DFT results

4H-SiC [P63mc], Mg on Si's site, in its lowest form at each charge by r²SCAN (remark: not checked against measurements) -> (0/−) thermodynamic transition level above the valence band edge 0.53 eV, linear pressure coefficient of ε(0/-1) − E_VBM 1 meV/GPa, d[EC − ε(0/-1)]/dP 1 meV/GPa
GaSb-I, Ti dopant on a Ga site (Ti_Ga) by DD-RSH-CAM (remark: an unsure finite-size correction; spin-orbit coupling matters here, and is left out; less sure for a partly filled d or f shell; this method missed its lab check) -> (0/−) thermodynamic transition level above the valence band edge 0.45 eV, (0/−) thermodynamic transition level below the conduction band edge 0.57 eV
beta-Si3N4, vacant Si site (Vac_Si), total magnetization (μB): 1 for q = -1, 0 for q = -2 by r²SCAN (remark: this method missed its lab check) -> (−/2−) thermodynamic transition level above the valence band edge 1.13 eV, (−/2−) thermodynamic transition level below the conduction band edge 3.86 eV
wurtzite GaN [No. 186], Ga-on-N antisite defect (Ga_N), total magnetization (μB): 1 for q = -1, 0 for q = -2 by DD-r2SCAN -> (−/2−) thermodynamic transition level above the valence band edge 3.41 eV, (−/2−) thermodynamic transition level below the conduction band edge 0.28 eV
monoclinic Ga2O3, Li dopant on a Ga site (Li_Ga), Wyckoff position 4i, 4-fold coordinated by O, average bond length 1.85 Å by HSE06 (remark: a lower state may be missing; the host's gap may be too narrow) -> (−/2−) thermodynamic transition level above the valence band edge 1.75 eV, (−/2−) thermodynamic transition level below the conduction band edge 2.48 eV
triclinic HfZrO4 (hafnium zirconium oxide) [No. 2], P in an interstitial position (P_i), alloy with an ordered atomic arrangement by DD-RSH-CAM (remark: a lower state may be missing; an unsure finite-size correction; this method missed its lab check) -> (5+/3+) thermodynamic transition level above the valence band edge 2.63 eV, (5+/3+) thermodynamic transition level below the conduction band edge 3.89 eV
diamond cubic Si [No. 227], Ta in an interstitial position (Ta_i), charge-state-specific ground-state geometry by r²SCAN -> (0/−) thermodynamic transition level above the valence band edge 0.66 eV, linear pressure coefficient of ε(0/-1) − E_VBM -17 meV/GPa, d[EC − ε(0/-1)]/dP -1 meV/GPa [lab value: Si (Fd-3m): defect level below the conduction band 0.22 eV (for Ta, acceptor, interstitial)]
single tungsten vacancy in a freestanding 2H-WSe2 monolayer at a biaxial tensile strain of 4% by rev-vdW-DF2 (remark: such values missed their lab check) -> (−/2−) thermodynamic transition level above the valence band edge 1.59 eV, (−/2−) thermodynamic transition level below the conduction band edge -0.50 eV, (-1/-2) transition level referenced to vacuum -3.83 eV
ordered inverse spinel Zn2SnO4 [No. 91], Ca dopant on a Sn site (Ca_Sn) by r2SCAN with HSE06 band edges (remark: the host's gap may be too narrow; the carriers probably lie mostly on the host's atoms) -> (−/2−) thermodynamic transition level above the valence band edge 1.67 eV, (−/2−) thermodynamic transition level below the conduction band edge 1.60 eV
an adatom of B on free-standing monolayer 2H-WS2 by r2SCAN+rVV10 (remark: the same atoms are lower as another defect; such values missed their lab check) -> (+/0) thermodynamic transition level above the valence band edge 1.06 eV, (+/0) thermodynamic transition level below the conduction band edge 0.91 eV, (+1/0) transition level referenced to vacuum -4.89 eV, (0/−) thermodynamic transition level above the valence band edge 1.93 eV, (0/−) thermodynamic transition level below the conduction band edge 0.04 eV, (0/-1) transition level referenced to vacuum -4.02 eV
single N-for-O substitution in an amorphous InGaZnO4 model obtained by cooling at 270 K ps⁻¹, at an O site with original Zn–O bonds of 1.87 and 1.98 Å and In–O bonds of 2.08 and 2.22 Å by HSE06 (remark: a learned potential made the glass; not checked against measurements, and a related check on crystals missed; one site in one model; includes a lasting rearrangement of the glass) -> (+/−) thermodynamic transition level above the valence band edge 1.63 eV
monoclinic ZrO2 [P21/c], interstitial Co by DD-RSH-CAM (remark: a lower state may be missing; less sure for a partly filled d or f shell; a charge may not be stable; the carriers may be the host's own; this method missed its lab check) -> (4+/3+) thermodynamic transition level above the valence band edge 0.09 eV, (4+/3+) thermodynamic transition level below the conduction band edge 6.20 eV
monoclinic GaAl7N8 (gallium aluminum nitride) [No. 8], Mo dopant on a Ga site (Mo_Ga), alloy with an ordered atomic arrangement by G0W0@r2SCAN + r2SCAN relaxation energies (remark: less sure for a partly filled d or f shell; an unsure finite-size correction; the host's gap may be too narrow; not converged with the cell's size; not checked against measurements) -> (3+/2+) thermodynamic transition level above the valence band edge 1.27 eV
an adatom of Bi on free-standing monolayer 1T-SnSe2 by HSE06 (remark: depends on the cell's size; the carrier is lower when delocalised; such values missed their lab check) -> (0/−) thermodynamic transition level above the valence band edge 2.03 eV, (0/−) thermodynamic transition level below the conduction band edge -0.51 eV, (0/-1) transition level referenced to vacuum -4.55 eV
substitutional Se on the Hf site in freestanding 1T-HfSe2 monolayer by r2SCAN+rVV10+SOC (remark: one charge is never the lowest in HSE06 (negative U); such values missed their lab check) -> (0/−) thermodynamic transition level above the valence band edge 1.12 eV, (0/−) thermodynamic transition level below the conduction band edge -0.33 eV, (0/-1) transition level referenced to vacuum -4.60 eV, (−/2−) thermodynamic transition level above the valence band edge 0.95 eV, (−/2−) thermodynamic transition level below the conduction band edge -0.16 eV, (-1/-2) transition level referenced to vacuum -4.77 eV
rhombohedral GeTe, Li dopant on a Ge site (Li_Ge) by r2SCAN+rVV10 with HSE06 band edges + a hydrogenic model with r2SCAN's band mass (remark: spin-orbit coupling matters here, and is left out; this method missed its lab check) -> (0/−) thermodynamic transition level above the valence band edge 0.00 eV, (0/−) thermodynamic transition level below the conduction band edge 0.72 eV
zinc-blende AlAs [F-43m], interstitial Cl by DD-RSH-CAM (remark: a lower state may be missing; this method missed its lab check) -> (+/−) thermodynamic transition level above the valence band edge 1.18 eV, (+/−) thermodynamic transition level below the conduction band edge 1.05 eV
tetragonal PbTiO3, Cl dopant on an O site (Cl_O), site 1b, first coordination shell 1 × Ti, average site–Ti distance 1.76 Å by HSE06 (remark: the host's gap is unsure; this method missed its lab check) -> (+/0) thermodynamic transition level above the valence band edge 2.32 eV, (+/0) thermodynamic transition level below the conduction band edge 0.82 eV
α-quartz SiO2 [No. 154], Au in an interstitial position (Au_i), charge-state-specific ground-state geometry by r²SCAN (remark: a doubtful state; not checked against measurements) -> (+/−) thermodynamic transition level above the valence band edge 3.81 eV, linear pressure coefficient of ε(+1/-1) − E_VBM 77 meV/GPa, d[EC − ε(+1/-1)]/dP 16 meV/GPa
alpha-GeSe, Sn dopant on a Se site (Sn_Se) by r2SCAN+rVV10 with HSE06 band edges (remark: a charge may not be stable) -> (0/−) thermodynamic transition level above the valence band edge 0.74 eV, (0/−) thermodynamic transition level below the conduction band edge 0.61 eV, (−/2−) thermodynamic transition level above the valence band edge 0.80 eV, (−/2−) thermodynamic transition level below the conduction band edge 0.56 eV
interstitial vanadium inside the layer in free-standing monolayer 2H-MoTe2 by HSE06 (remark: such values missed their lab check) -> (+/0) thermodynamic transition level above the valence band edge 0.61 eV, (+/0) thermodynamic transition level below the conduction band edge 0.95 eV, (+1/0) transition level referenced to vacuum -4.60 eV
hexagonal La2O3, complex of a F dopant on an O site and a Si dopant on a La site (F_O–Si_La), charge-state-specific ground-state geometry by DD-r2SCAN (remark: its two charges lie on unlike sites or axes; not checked against measurements) -> (2+/0) thermodynamic transition level above the valence band edge 5.15 eV, linear pressure coefficient of ε(+2/0) − E_VBM 14 meV/GPa, d[EC − ε(+2/0)]/dP -11 meV/GPa
interstitial Cl inside the layer in free-standing monolayer BiOCl by r2SCAN+rVV10 (remark: the same atoms are lower as another defect; such values missed their lab check) -> (2+/+) thermodynamic transition level above the valence band edge -0.22 eV, (2+/+) thermodynamic transition level below the conduction band edge 3.42 eV, (+2/+1) transition level referenced to vacuum -7.94 eV, (+/0) thermodynamic transition level above the valence band edge 2.18 eV, (+/0) thermodynamic transition level below the conduction band edge 1.01 eV, (+1/0) transition level referenced to vacuum -5.53 eV
copper interstitial in amorphous HfAl2O5, lowest-energy site per supercell, averaged over supercells by DD-PBE0 on r2SCAN geometries (remark: not checked against measurements; a learned potential made the glass; a charge between them is left out, as it didn't stay on the guest) -> (+/−) thermodynamic transition level above the valence band edge 5.19 eV